Formula & System & Method & Vibrational frequency of C in the fixed host (lowest of three modes) [cm⁻¹] & Vibrational frequency of C in the fixed host (middle of three modes) [cm⁻¹] & Vibrational frequency of C in the fixed host (highest of three modes) [cm⁻¹] \\
\hline
interstitial C in the subsurface of ferromagnetic Ni(111) & 2.1 carbon atoms per nm², in the most stable of the sites lying up to 2.15 Å under the surface & rev-vdW-DF2 & 607 & 609 & 639 \\